Ca2 Co1 Ni1 Si6 [No. 38]; r²SCAN; E_f -0.4 eV atom⁻¹
Bi1 Ca1 K1 [No. 216]; HSE06; calculated bandgap energy 1.4 eV
caesium hexafluorozirconate [No. 166]; HSE06; calculated bandgap energy 9.2 eV
Ba1 La1 Tl2 [No. 225]; r2SCAN+rVV10; mass density 8.36 g/cm³; cohesive energy per atom 3.26 eV atom⁻¹; density of states at the Fermi energy 0.88 per eV per atom
Li1 S8 Sc5 [No. 12]; r²SCAN; E_f -2.1 eV atom⁻¹
Ca2 Mn2 Ni1 Si3 [No. 129]; r²SCAN; E_f -0.5 eV atom⁻¹
Bi1 Mg1 Rb1 [No. 129]; r2SCAN+rVV10; net spin moment 0.0 μ_B/atom
KCoF4 [Cm]; r²SCAN; net spin moment 0.2 μ_B/atom